## Cu2SSe in P-6m2, at 12 GPa
GGA-PBE results
volume: 16.8 Å³/atom